DFT results

Task: estimate the rev-vdW-DF2 result for an ordered monolayer of the thiol C10H5F17S (R-SH → RS* + ½ H2, R = 1H,1H,2H,2H-perfluorodecyl) on bare Cu(111) (3.04 molecules per nm², 1 per cell) (remark: not checked against measurements; without the metal adatoms that real thiolates bind).
Answer: energy change per molecule on reaction of the gas with the uncoated surface (negative if energy is released) -1.81 eV and reaction energy per unit area relative to the uncoated surface and gas-phase molecules (negative = favorable) -5.5 eV/nm²